Formula & System & Theory & Remark & Adsorption energy E$_{ads}$ of the reactant (negative = exothermic) [eV] & Energy of the separated products relative to the separated reactants [eV] & Energy of reaction ΔE$_r$ at the most favourable site studied (reactants and products both separated) [eV] & Energy of the adsorbed products relative to the separated reactants, prior to desorption [eV] & Energy of desorption of the volatile reaction product [eV] \\
\hline
α-cristobalite SiO$_2$(101) with NH$_2$ at an areal density of 4.9 × 10¹⁴ cm⁻² & reaction N-H* + BCl3 → N-BCl2* + HCl (first ligand exchange), A$_{cell}$ = 1.63 nm² & r2SCAN+rVV10 & not checked against measurements; the surface is metastable, as it has a lower form & -1.60 & -0.59 & -0.67 & -1.18 & 0.59 \\
Si(100)-2×1 surface with one NH$_2$ and one H per dimer and all NH$_2$ groups aligned on one side of the row & reaction N-H* + AlCl3 → N-AlCl2* + HCl (first ligand exchange), A$_{cell}$ = 1.18 nm² & r2SCAN+rVV10 & not checked against measurements & -2.12 & -0.79 & -0.84 & -1.17 & 0.38 \\